DFT results

With transition-state theory on HSE06-D3(BJ)//r2SCAN+rVV10, we obtain for the reaction O-[C3H9Si]* + Si2Cl6 → O-Si(SiCl3)Cl2* + [C3H9Si]Cl at a full inhibitor layer of (dimethylamino)trimethylsilane (bound by SiMe3(NMe2) + H* → SiC3H9* + C2H7N; 0.7 per nm²) on methylated amorphous SiO2 with 2.8 Si-CH3/nm² and 1.4 OH/nm² (model of SiOCH) (1.45 nm² cell, gas at 10 Pa) (remark: not checked against measurements; an unconfirmed saddle; one patch of a glass that a learned potential made; the slab may have a lower form; with estimated vibrations) a log10(net TOF / s⁻¹) at 250 °C, without competing reactions of -20.1, a log10(net TOF / s⁻¹) at 400 °C, without competing reactions of -16.0 and a log10(net TOF / s⁻¹) at 550 °C, without competing reactions of -13.3.